First-principles data

Within PET-OMAD-S (machine-learned potential), Sn2GeC in C2/m is found to have a bulk modulus B of 75 GPa.
In2TeSe in P2/m was studied in rev-vdW-DF2, where its bulk modulus B equals 23 GPa.
Bi2ScS4Cl in C2/m was studied in GGA-PBEsol (remark: doubtful: it relaxed to a cell whose proportions differ from the given one's by over 8%), where its bulk modulus B equals 53 GPa.
Within PET-OMAD-S (machine-learned potential), irarsite (IrAsS) in P2_13 is found to have a bulk modulus B of 167 GPa.
GaAl3P2As2 in I4/mmm was studied in MACE-MPA-0 (machine-learned potential), where its bulk modulus B equals 94 GPa.
Within HSE, K2CuSb in Cmcm is found to have a bulk modulus B of 18 GPa.
Within r²SCAN, Ga3MgBa in I-4m2 is found to have a bulk modulus B of 47 GPa.
Within r²SCAN, Mg3HgSe2Te2 in Amm2 is found to have a bulk modulus B of 43 GPa.
Within PET-OMat-S (machine-learned potential), CdScCsCl6 in P312 is found to have a bulk modulus B of 14 GPa.
CuNi3Fe2 in P4/mmm was studied in GGA-PBEsol, where its bulk modulus B equals 202 GPa.
Fe2PdNi5 in I4/mmm was studied in PET-OMat-S (machine-learned potential), where its bulk modulus B equals 164 GPa.
AlGaInP3 in Cmc2_1 was studied in SevenNet-l3i5 (machine-learned potential), where its bulk modulus B equals 68 GPa.
Cu5AgNi in I4mm was studied in SevenNet-0 (machine-learned potential), where its bulk modulus B equals 136 GPa.
Within PET-OMat-S (machine-learned potential), Fe3Ta2La in P4/mmm is found to have a bulk modulus B of 146 GPa.
Al4Ni2ScCa in Amm2 was studied in GGA-PBEsol, where its bulk modulus B equals 90 GPa.
Within EAM (force field), Cu6Ag in R-3 is found to have a bulk modulus B of 142 GPa.